Simulation summary

α-molybdenum(IV) telluride, Ir replacing Mo; r2SCAN+rVV10; nearest-neighbour distance dNN of Ir (neighbour: Te), charge +1: 2.60 Å; Ir dopant offset from the lattice site at q = +1: 0.34 Å
α-diarsenic tritelluride, Ir replacing As, on the 4i site with 6 Te neighbours at a mean 2.87 Å; HSE06 hybrid DFT; nearest-neighbour distance dNN of Ir (neighbour: Te), charge 0: 2.61 Å; Ir dopant offset from the lattice site at q = 0: 0.14 Å
BiSbTe3 (P2/m), Ir on Bi's site, an ordered alloy; r2SCAN+rVV10; nearest-neighbour distance dNN of Ir (neighbour: Te), charge 0: 2.70 Å; Ir dopant offset from the lattice site at q = 0: 0.29 Å